Calculated properties

Compound  Space group  Theory  Remark  Result
rhombohedral Ba2BiTaO6  -  r2SCAN  -  field gradient Vzz (Ba) 4.65 ×10²¹ V/m²; field gradient's asymmetry (Ba) 0.00; quadrupole coupling size (Ba) 26.5 MHz; highest NQR line (Ba) 13.3 MHz; field gradient Vzz (Bi) 0.56 ×10²¹ V/m²; field gradient's asymmetry (Bi) 0.00
orthorhombic Ba3InSb3  No. 62  HSE06  -  calculated band gap 0.63 eV
monoclinic LaRuIn  No. 12  r2SCAN  -  absorption of a small sphere in water (400 to 700 nm) 15 μm²/μm³; absorption of a small sphere in water (700 to 1350 nm) 7.4 μm²/μm³
Ba3Pd2Cu  Pnma  r2SCAN  -  mean Bader basin volume (Ba) 31.6 Å³; mean Bader basin volume (Pd) 36.2 Å³; mean Bader basin volume (Cu) 21.4 Å³
Y8As4PS3  R-3m  r2SCAN  -  shear modulus 60.3 GPa; Young's modulus 147 GPa; Poisson ratio 0.22; density 5.11 g/cm³; hydrostatic bulk modulus 88.0 GPa; universal anisotropy index 0.55
monoclinic CrNbTe5  No. 11  r²SCAN+rVV10  -  electrons per atom (filled shells, Te 5p) 4.2; band centre from the Fermi level (filled shells, Te 5p) -3.25 eV
monoclinic Ra2CeAg5S6  No. 12  r2SCAN  -  net magnetic moment 0.00 μB/atom
orthorhombic Ba2PdAuIn4  No. 38  r2SCAN  metallic, and in good metals electrons carry most of the heat  bulk over shear modulus 2.30; longitudinal sound speed 3.05 km/s; transverse sound speed 1.60 km/s; mean sound speed 1.79 km/s; Debye temperature 175 K; minimum lattice thermal conductivity 0.38 W/(m K)